Computed values

Within DFT (PBEsol), Pb substituting for Li in LiHFeAsO5 [P-1] (1 in 4) (remark: not the ground state) is found to have a calculated gap between filled and empty levels of 0.000 eV.
Neutral interstitial phosphorus (P_i) in AlIn6P5Sb2 [P1, no. 1] (28-atom supercell) was studied in r2SCAN+D3(BJ), where its calculated gap between filled and empty levels equals 0.000 eV.
A silicon-for-indium substitution (Si_In) (site 2 of 2) in diindium pentatelluride(I) (Si doping level: 25%) was studied in DFT (LDA), where its calculated gap between filled and empty levels equals 0.000 eV.
Within hybrid DFT (HSE06), Pb8O15Br [Imm2] is found to have a calculated gap between filled and empty levels of 0.000 eV.